nitrogen adatom on platinum (100) by r²SCAN+rVV10 → distance to the nearest Pt atom (at the easiest hop's saddle) 1.85 Å, height above the clean surface's outermost atom (at the easiest hop's saddle) 1.16 Å, Bader charge (at the easiest hop's saddle) -0.57 e, magnitude of its Hirshfeld spin moment (at the easiest hop's saddle) 0.00 μB